Crystal & Case & Method & Remark & Minimum E$_d$ over 12 tried directions, any surviving damage [eV] \\
\hline
hafnium oxide HfO$_2$ & hafnium recoil atom, baddeleyite-type monoclinic phase with a < b < c and β = 99°, site with 7 O neighbours, 192-atom cell, T = 0 K & r2SCAN molecular dynamics & this method missed its lab check in oxides; may be off, as a trajectory didn't conserve energy well; the damage lies in a narrow window, as a stronger kick left none & 11.4 \\